SrNa2SbH [P4/mmm] by DFT-r2SCAN => mean electron mass 0.35 electron masses
ordered Ga0.8In0.2N [Immm] by DFT-PBEsol => mean electron mass 0.26 electron masses
Al2AgCuSe2Te2 [P1] by r²SCAN+SOC => mean electron mass 0.14 electron masses
Mg2Ba2Se3S [Pmm2] by DFT-r2SCAN => mean electron mass 0.48 electron masses